Simulation summary

At the HSE12s level, Sc3In (P63/mmc) (on the lattice of Ti3In) (remark: without LO-TO splitting) shows an ω_max(Γ) of 345 cm-1.
According to PET-OMAD-S (machine-learned potential), La2RuP (Amm2) (remark: doubtful: it relaxed to a cell whose proportions differ from the given one's by over 8%; without LO-TO splitting) has an ω_max(Γ) of 302 cm-1.
At the DFT (PBEsol) level, RaAl2H6 (R3m) (remark: without LO-TO splitting) shows an ω_max(Γ) of 1699 cm-1.
According to r²SCANh, Mg2PAs3 (Cmc21) has a computed minimum vertical band gap of 1.642 eV.
At the rVV10 level, La3Tl3Se2STe3 (Cm) (remark: doubtful) shows an electron effective mass m* of 1.06 mₑ.
According to MS0, PdSnF6 (R-3m) has an enthalpy of formation of -1.69 eV atom⁻¹.
At the r²SCAN+D3(BJ) level, CdHfF6 (Fm-3m) shows a static εr of 5.6.
According to DFT (r2SCAN), Al4BAs5 (R3m) has a cell volume per atom of 21.1 Å³ per atom.
According to SCAN, ZrAuInSn (Pmmm) has an enthalpy of formation of -0.48 eV atom⁻¹.
According to DFT (LDA), ordered In0.25Ga0.5Al0.25As (R3m) has a lowest zone-centre optic mode frequency (negative when imaginary) of 41.35 cm-1.
According to optB86b-vdW, LaNiSi2 (R-3m) (on the lattice of SrNiSi2) has a density of electronic states g(E) within roughly 0.2 eV on either side of the Fermi level of 0.411 states/eV per atom and an average electron speed at the Fermi level of 5.411 10⁵ m/s.
According to DFT (r2SCAN), Ca2CdSO6 (R-3) has a cell volume per atom of 11.1 Å³ per atom.
At the DFT (LDA) level, SrMgZn2F8 (Cmmm) shows a computed minimum vertical band gap of 4.692 eV.
According to GAM, Bi2O2Se (I4/mmm) (+1% uniaxial strain along [100], other dimensions held) has a strain energy of 0.639 meV atom⁻¹ and a tension-positive uniaxial stress of 1.295 GPa.
According to DFT (PBEsol), silver(III) oxide (Fdd2) (uniaxially strained by +3% along [001]) (remark: without LO-TO splitting) has an ω_max(Γ) of 576 cm-1.
According to DFT (r2SCAN), Nb2OsNiSn2 (I-42d) has a crystallographic density Dx of 9.817 g/cc, an average distance from each atom to its closest neighbor of 2.610 Å, a unit-cell edge length a of 6.110 Å, a c-axis lattice parameter of 12.18 Å and a ⟨dNN⟩ (Os site, 8-fold coordination) of 2.665 Å.
At the hybrid DFT (HSE06) level, Al4N3As (R-3m) (remark: without LO-TO splitting) shows an ω_max(Γ) of 793 cm-1.
At the DFT (r2SCAN) level, kesterite-type CZTS (uniaxially strained by -3% along [001]) shows a strain energy of 2.920 meV atom⁻¹ and a tension-positive uniaxial stress of -1.527 GPa.
At the DFT (r2SCAN) level, Cd2SeTe (P-4m2) (-1.5% uniaxial strain along [001]) shows a ⟨ε⊥⟩ of 0.612 %.
According to DFT (PBEsol), NbMo (Cmmm) has a density of electronic states g(E) within roughly 0.2 eV on either side of the Fermi level of 0.598 states/eV per atom, an average electron speed at the Fermi level of 7.873 10⁵ m/s, a polycrystalline shear modulus in the Voigt-Reuss-Hill approximation of 82.39 GPa, a Hill-averaged Young's modulus of 221.2 GPa, a polycrystalline Poisson's ratio ν (Hill average) of 0.342 and a vL (polycrystal) of 5.968 km/s.
At the r²SCAN+rVV10+SOC level, SrSn4Se2S3 (Immm) shows a cell volume per atom of 26.0 Å³ per atom.
According to PET-OMAD-S (machine-learned potential), InAl2P2Bi (P3m1) (remark: without LO-TO splitting) has an ω_max(Γ) of 443 cm-1.
According to DFT (r2SCAN), TaNbCSe2 (C2/m) has a density of electronic states g(E) within roughly 0.2 eV on either side of the Fermi level of 0.179 states/eV per atom.
At the PET-OMAD-S (machine-learned potential) level, CsRhSe2 (R3m) (remark: without LO-TO splitting) shows an ω_max(Γ) of 230 cm-1.